r²SCAN predicts that a lutetium-on-hafnium substitution paired with copper in an interstitial position (Lu(Hf)–Cu(i)) in monoclinic hafnium(IV) oxide (q = 0) has an atoms-in-molecules (AIM) charge of one hafnium atom 3.2 Å from the defect's center of 2.61 e, an atoms-in-molecules (AIM) charge of one oxygen atom 3.2 Å from the defect's center of -1.34 e, an atoms-in-molecules (AIM) charge of one oxygen atom 3.3 Å from the defect's center of -1.35 e, an atoms-in-molecules (AIM) charge of one oxygen atom 3.4 Å from the defect's center of -1.36 e, an atoms-in-molecules (AIM) charge of one hafnium atom 3.6 Å from the defect's center of 2.60 e and an atoms-in-molecules (AIM) charge of one oxygen atom 3.9 Å from the defect's center of -1.36 e.